Simulation summary

Task: estimate the ωB97M(2)//PBE0-D3(BJ) result for the gas-phase reaction [GaH2(OH)]2 → 2 GaH2(OH) (remark: not checked against measurements).
Answer: dissociation enthalpy at 298 K 178.6 kJ/mol